Fe2WO6 [P42/mnm]
functional: HSE06, on the structure from r2SCAN+U
electronic dielectric constant: 6.05

Nd3Ni2TaO9 [P21/c]
functional: r2SCAN+U
remark: 4f moments left out
max. atomic moment: 1.68 μB
energy change from FM to the most stable non-FM ordering: -45 meV per magnetic atom

NH3OF4 [P1]
functional: r2SCAN+rVV10
shear modulus G: 6 GPa
modulus of elasticity: 16 GPa

RbPd2P2 [C2/c]
functional: r2SCAN meta-GGA
current spin polarization P (majority minus minority): 0.00 %
smallest unscreened plasma frequency for any polarisation direction: 0.24 eV
ωp (maximum over directions): 4.60 eV
ρ0λ: 28.5 10⁻¹⁶ Ω m²
ρλ along the best axis: 15.5 10⁻¹⁶ Ω m²
root-mean-square Fermi speed ⟨v_F²⟩^(1/2): 5.95 10⁵ m/s

ZrSnO4 [P-421m]
functional: r2SCAN meta-GGA
V/N: 12.5 A^3/atom

Cs2SnBr2F2 [Pnma]
functional: r2SCAN+rVV10
shear modulus G: 5 GPa
modulus of elasticity: 14 GPa

Ruddlesden-Popper Ba2SnO4
functional: r2SCAN+rVV10
formation energy: -2.70 eV/atom

Cu5MgO8 [I-4m2]
functional: r2SCAN+U
thermal-conductivity-weighted median phonon mean free path Λ50 at 300 K (Boltzmann transport, r2SCAN with Hubbard U): 95.9 nm
relative weight of four-phonon processes in the scattering of heat-conducting phonons at 300 K (r2SCAN+U Boltzmann transport): 7.5 %